First-principles data

| Compound | System | Theory | Remark | Lower-bound estimate of the decadic logarithm of the uptake-rate ratio of TiN(100) to SiO$_{2}$ at 150 °C | Lower-bound estimate of the decadic logarithm of the uptake-rate ratio of TiN(100) to SiO$_{2}$ at 250 °C | Lower-bound estimate of the decadic logarithm of the uptake-rate ratio of TiN(100) to SiO$_{2}$ at 350 °C | Upper bound on log10(r_TiN(100)/r_SiO$_{2}$) at 150 °C | Upper bound on log10(r_TiN(100)/r_SiO$_{2}$) at 250 °C | Upper bound on log10(r_TiN(100)/r_SiO$_{2}$) at 350 °C |
|---|---|---|---|---|---|---|---|---|---|
| bare TiN(100) versus amorphous SiO2 with 4.1 OH per nm² | initial uptake of bis(tert-butylimido)bis(dimethylamido)molybdenum after the inhibitor pyridine (100 Pa; a layer with a one-molecule gap in each cell wherever it stays), precursor at 10 Pa | transition-state theory on rev-vdW-DF2//r2SCAN+rVV10 (no better than guessing on published processes) | this method missed its lab check on sticking probabilities; first steps on ideal surfaces, not a film's selectivity; one patch of a glass that a learned potential made; the limits are for a further step that takes 1 s or no time; the slab has a lower form; this approach missed its lab check on selectivity; uptake on SiO2 may be too high; uptake on TiN(100) is rough | -31.4 | -29.8 | -28.7 | -21.2 | -19.3 | -18.0 |